Simulation summary

| Crystal | Symmetry | Functional | Result |
|---|---|---|---|
| RbTlGeCl5Br | Imm2 | HSE06+BSE | ground-state direct-exciton binding energy 0.893 eV |
| Li3HF2 | Immm | HSE06+BSE | ground-state direct-exciton binding energy 1.729 eV; first bright exciton energy E_X 5.634 eV; n(589 nm) with excitonic effects 1.688 |